Calculations on a substitutional Sb impurity at the Si site (SbSi) in tetragonal Sc2Rh5B2Si (P4/mbm) (1 of 4 replaced) with AM05 (remark: doubtful: it includes the strain energy of another functional's geometry) yield a substitution energy E_sub of 1.44 eV.